Hf2Ti3C4 [C2/m] by DFT (r2SCAN) -> reflectance (450 nm) 44 %, reflectance (550 nm) 43 %, reflectance (633 nm) 46 %, reflectance (650 nm) 47 %
LaMg2N2 [P-3m1] by DFT (r2SCAN) -> reflectance (450 nm) 23 %, reflectance (550 nm) 15 %, reflectance (633 nm) 24 %, reflectance (650 nm) 29 %
BaPt4Sn2 [I4/mcm, no. 140] by DFT (r2SCAN) -> reflectance (450 nm) 42 %, reflectance (550 nm) 45 %, reflectance (633 nm) 45 %, reflectance (650 nm) 46 %
WCr3B2 [Fmm2, no. 42] by DFT (r2SCAN) -> reflectance (450 nm) 54 %, reflectance (550 nm) 57 %, reflectance (633 nm) 58 %, reflectance (650 nm) 58 %
Pd3Zn3Si [R-3m] by DFT (r2SCAN) -> reflectance (450 nm) 49 %, reflectance (550 nm) 65 %, reflectance (633 nm) 73 %, reflectance (650 nm) 73 %
Pd3Zn7 [C2/m] by DFT (r2SCAN) -> reflectance (450 nm) 47 %, reflectance (550 nm) 57 %, reflectance (633 nm) 78 %, reflectance (650 nm) 81 %
Ba4Sb3 [I-43d, no. 220] by r2SCAN+rVV10 -> reflectance (450 nm) 31 %, reflectance (550 nm) 34 %, reflectance (633 nm) 34 %, reflectance (650 nm) 32 %
Hf2Pd2Al [P4/mbm, no. 127] by DFT (r2SCAN) -> reflectance (450 nm) 54 %, reflectance (550 nm) 54 %, reflectance (633 nm) 57 %, reflectance (650 nm) 57 %
ZrPd2Au [I4/mmm, no. 139] by DFT (r2SCAN) -> reflectance (450 nm) 55 %, reflectance (550 nm) 53 %, reflectance (633 nm) 53 %, reflectance (650 nm) 52 %
Hf4AgZn [P4/mmm] by DFT (r2SCAN) -> reflectance (450 nm) 55 %, reflectance (550 nm) 50 %, reflectance (633 nm) 53 %, reflectance (650 nm) 54 %
V6Mo5Pt [Immm, no. 71] by DFT (r2SCAN) -> reflectance (450 nm) 58 %, reflectance (550 nm) 59 %, reflectance (633 nm) 64 %, reflectance (650 nm) 64 %
Y2Pd4ZnSi3 [P-4m2, no. 115] by DFT (r2SCAN) -> reflectance (450 nm) 41 %, reflectance (550 nm) 51 %, reflectance (633 nm) 54 %, reflectance (650 nm) 57 %
W2RhPt [P4/mmm, no. 123] by DFT (r2SCAN) -> reflectance (450 nm) 59 %, reflectance (550 nm) 61 %, reflectance (633 nm) 62 %, reflectance (650 nm) 62 %
BaCaGa2Si2 [P63/mmc, no. 194] by DFT (r2SCAN) -> reflectance (450 nm) 43 %, reflectance (550 nm) 40 %, reflectance (633 nm) 37 %, reflectance (650 nm) 36 %
Ni3Al2 [P63/mmc, no. 194] by DFT (r2SCAN) -> reflectance (450 nm) 56 %, reflectance (550 nm) 63 %, reflectance (633 nm) 69 %, reflectance (650 nm) 69 %
La4Bi2AsN2 [C2/m, no. 12] by r2SCAN+rVV10 -> reflectance (450 nm) 33 %, reflectance (550 nm) 30 %, reflectance (633 nm) 27 %, reflectance (650 nm) 26 %
La2TaIr4Ge3 [P-4m2] by DFT (r2SCAN) -> reflectance (450 nm) 45 %, reflectance (550 nm) 41 %, reflectance (633 nm) 42 %, reflectance (650 nm) 43 %
Nb5Si [Cmmm] by DFT (r2SCAN) -> reflectance (450 nm) 51 %, reflectance (550 nm) 59 %, reflectance (633 nm) 63 %, reflectance (650 nm) 64 %
ordered LaMg0.25Zn0.75 [Pmmm, no. 47] by DFT (r2SCAN) -> reflectance (450 nm) 61 %, reflectance (550 nm) 63 %, reflectance (633 nm) 59 %, reflectance (650 nm) 58 %
Sc6RhAl2 [P-62m] by DFT (r2SCAN) -> reflectance (450 nm) 41 %, reflectance (550 nm) 45 %, reflectance (633 nm) 50 %, reflectance (650 nm) 51 %
ScAgAl2 [Pnma, no. 62] by DFT (r2SCAN) -> reflectance (450 nm) 57 %, reflectance (550 nm) 61 %, reflectance (633 nm) 60 %, reflectance (650 nm) 60 %
Ti2FeCo [P4/mmm, no. 123] by DFT (r2SCAN) -> reflectance (450 nm) 51 %, reflectance (550 nm) 51 %, reflectance (633 nm) 54 %, reflectance (650 nm) 54 %
ScTa4C4 [I4/m, no. 87] by DFT (r2SCAN) -> reflectance (450 nm) 52 %, reflectance (550 nm) 50 %, reflectance (633 nm) 51 %, reflectance (650 nm) 53 %
Mg3Co2P2 [Cmcm, no. 63] by DFT (r2SCAN) -> reflectance (450 nm) 38 %, reflectance (550 nm) 44 %, reflectance (633 nm) 50 %, reflectance (650 nm) 51 %
Sc2ZrAu6 [C2/m, no. 12] by DFT (r2SCAN) -> reflectance (450 nm) 46 %, reflectance (550 nm) 48 %, reflectance (633 nm) 49 %, reflectance (650 nm) 49 %
Sr3Pd8Pt [R-3m, no. 166] by DFT (r2SCAN) -> reflectance (450 nm) 52 %, reflectance (550 nm) 57 %, reflectance (633 nm) 58 %, reflectance (650 nm) 58 %
MgAuP [P3m1, no. 156] by DFT (r2SCAN) -> reflectance (450 nm) 31 %, reflectance (550 nm) 26 %, reflectance (633 nm) 27 %, reflectance (650 nm) 27 %
Sc2Ni2Sn [Cmmm, no. 65] by DFT (r2SCAN) -> reflectance (450 nm) 52 %, reflectance (550 nm) 47 %, reflectance (633 nm) 52 %, reflectance (650 nm) 53 %
YScCu2 [Amm2, no. 38] by DFT (r2SCAN) -> reflectance (450 nm) 43 %, reflectance (550 nm) 53 %, reflectance (633 nm) 63 %, reflectance (650 nm) 64 %
ZrTaMn2 [P4/mmm, no. 123] by DFT (r2SCAN) -> reflectance (450 nm) 56 %, reflectance (550 nm) 56 %, reflectance (633 nm) 54 %, reflectance (650 nm) 53 %
Y4Ir7Ga6 [Im-3m, no. 229] by DFT (r2SCAN) -> reflectance (450 nm) 49 %, reflectance (550 nm) 45 %, reflectance (633 nm) 43 %, reflectance (650 nm) 43 %
Hf3Cu4Ga2 [C2/m, no. 12] by DFT (r2SCAN) -> reflectance (450 nm) 41 %, reflectance (550 nm) 48 %, reflectance (633 nm) 52 %, reflectance (650 nm) 53 %